DFT results

Q: What does r²SCAN+rVV10 give for HfZr2Se6 (P-31m)?
A: The bulk over shear modulus is 1.43, the longitudinal sound speed is 3.33 km/s, the transverse sound speed is 2.00 km/s, the mean sound speed is 2.21 km/s, the Debye temperature is 224 K and the minimum lattice thermal conductivity is 0.47 W/(m K).

Task: estimate the r2SCAN result for Ca2TiIr4Si3 (P-4m2) (remark: metallic, and in good metals electrons carry most of the heat).
Answer: bulk over shear modulus 2.43, longitudinal sound speed 5.11 km/s, transverse sound speed 2.63 km/s, mean sound speed 2.95 km/s, Debye temperature 340 K and minimum lattice thermal conductivity 0.87 W/(m K)

Q: What does r²SCAN+rVV10 give for Cr1 S8 Ti3 (R-3m) (remark: metallic, and in good metals electrons carry most of the heat)?
A: The bulk over shear modulus is 2.25, the longitudinal sound speed is 4.37 km/s, the transverse sound speed is 2.31 km/s, the mean sound speed is 2.58 km/s, the Debye temperature is 286 K and the minimum lattice thermal conductivity is 0.69 W/(m K).

Q: What does r2SCAN give for Al8 Ni1 (I4/mmm) (remark: metallic, and in good metals electrons carry most of the heat)?
A: The bulk over shear modulus is 2.56, the longitudinal sound speed is 6.90 km/s, the transverse sound speed is 3.50 km/s, the mean sound speed is 3.92 km/s, the Debye temperature is 473 K and the minimum lattice thermal conductivity is 1.3 W/(m K).

Task: estimate the r2SCAN result for Hf2 Ni1 Sb1 (P2_1/m) (remark: metallic, and in good metals electrons carry most of the heat).
Answer: bulk over shear modulus 2.03, longitudinal sound speed 4.39 km/s, transverse sound speed 2.40 km/s, mean sound speed 2.67 km/s, Debye temperature 297 K and minimum lattice thermal conductivity 0.71 W/(m K)

Task: estimate the r2SCAN result for Pt2 Rh1 Sn4 (R-3m) (remark: metallic, and in good metals electrons carry most of the heat).
Answer: bulk over shear modulus 2.90, longitudinal sound speed 4.10 km/s, transverse sound speed 1.99 km/s, mean sound speed 2.24 km/s, Debye temperature 242 K and minimum lattice thermal conductivity 0.59 W/(m K)

Q: What does r2SCAN give for S6 Sc1 Y3 (P2_1/m)?
A: The bulk over shear modulus is 2.02, the longitudinal sound speed is 5.94 km/s, the transverse sound speed is 3.24 km/s, the mean sound speed is 3.62 km/s, the Debye temperature is 383 K and the minimum lattice thermal conductivity is 0.88 W/(m K).

Task: estimate the r2SCAN result for silver indium tungstate (AgInW2O8) (C2/c).
Answer: bulk over shear modulus 3.07, longitudinal sound speed 4.84 km/s, transverse sound speed 2.31 km/s, mean sound speed 2.59 km/s, Debye temperature 333 K and minimum lattice thermal conductivity 0.98 W/(m K)

Task: estimate the r²SCAN+rVV10 result for AgCuAl2Te4 (I-42m).
Answer: bulk over shear modulus 2.63, longitudinal sound speed 3.94 km/s, transverse sound speed 1.98 km/s, mean sound speed 2.22 km/s, Debye temperature 216 K and minimum lattice thermal conductivity 0.47 W/(m K)

Task: estimate the r2SCAN result for Y3Ir2AgIn3 (P-62m) (remark: metallic, and in good metals electrons carry most of the heat).
Answer: bulk over shear modulus 2.74, longitudinal sound speed 4.03 km/s, transverse sound speed 2.00 km/s, mean sound speed 2.24 km/s, Debye temperature 239 K and minimum lattice thermal conductivity 0.57 W/(m K)

Task: estimate the r²SCAN+U result for KVHBP2O9 (P-1).
Answer: bulk over shear modulus 1.71, longitudinal sound speed 6.40 km/s, transverse sound speed 3.67 km/s, mean sound speed 4.07 km/s, Debye temperature 538 K and minimum lattice thermal conductivity 1.5 W/(m K)

Q: What does r2SCAN give for Ti3NiRh2Ga3 (P-62m) (remark: metallic, and in good metals electrons carry most of the heat)?
A: The bulk over shear modulus is 2.10, the longitudinal sound speed is 6.00 km/s, the transverse sound speed is 3.24 km/s, the mean sound speed is 3.62 km/s, the Debye temperature is 442 K and the minimum lattice thermal conductivity is 1.2 W/(m K).

Task: estimate the r2SCAN result for La4S7 (I-42m) (remark: metallic, and in good metals electrons carry most of the heat).
Answer: bulk over shear modulus 1.98, longitudinal sound speed 5.23 km/s, transverse sound speed 2.87 km/s, mean sound speed 3.20 km/s, Debye temperature 328 K and minimum lattice thermal conductivity 0.72 W/(m K)

Task: estimate the r2SCAN result for Sr2Ag4Zn5 (Fmmm) (remark: metallic, and in good metals electrons carry most of the heat).
Answer: bulk over shear modulus 2.73, longitudinal sound speed 3.65 km/s, transverse sound speed 1.81 km/s, mean sound speed 2.03 km/s, Debye temperature 220 K and minimum lattice thermal conductivity 0.53 W/(m K)

Task: estimate the r²SCAN+rVV10 result for Cl7 Dy2 K1 (P2_1/c).
Answer: bulk over shear modulus 3.04, longitudinal sound speed 2.81 km/s, transverse sound speed 1.34 km/s, mean sound speed 1.51 km/s, Debye temperature 150 K and minimum lattice thermal conductivity 0.34 W/(m K)

Task: estimate the r2SCAN result for Ba3CaSi2O8 (P-3m1).
Answer: bulk over shear modulus 1.74, longitudinal sound speed 5.70 km/s, transverse sound speed 3.25 km/s, mean sound speed 3.62 km/s, Debye temperature 434 K and minimum lattice thermal conductivity 1.1 W/(m K)